DFT results

| Formula | Space group | Case | Method | Specific surface energy [J/m²] |
|---|---|---|---|---|
| Cs₃FH₂ | #139 | (110) surface plane, d_slab = 9.2 Å | PET-MAD-S 1.6 (machine-learned potential) | 0.12 |